DFT results

[r2SCAN + dilute-defect thermodynamics] TaSi2 (P6222), 0.2 at.% excess Ta (remark: this method missed its lab check on diffusion in compounds; a lower path may exist): effective diffusion activation energy, Ta vacancy mechanism, c direction, 300 °C, including vacancy formation and migration = 9.49 eV, Q_eff ∥ c (300 °C, Si antisite-vacancy pair, formation + migration) = 14.54 eV, effective E_a of diffusion by the divacancy mechanism at 300 °C, c direction, sum of formation and migration energies = 7.90 eV, c-axis effective activation energy for diffusion mediated by Ta interstitials at 300 °C, E_f + E_m = 5.86 eV